DFT results

Formula & Case & Theory & Remark & Reaction barrier referenced to the starting point of the path [eV] & Backward barrier from the adsorbed products [eV] & Overall barrier height, largest energy difference between any state and a later, higher one, counting desorption [eV] \\
\hline
a-SiO₂ surface, OH coverage 4.1 nm⁻² & reaction O-H* + O-VOCl2* → (O)2VOCl* + HCl (later ligand exchange; following O-H* + VOCl3 → O-VOCl2* + HCl; the grafted V is bonded to one O of the surface), 1.45 nm² cell & r2SCAN+rVV10 & this method missed its lab check on barriers; one patch of a glass that a learned potential made & 0.66 & 0.20 & 0.73 \\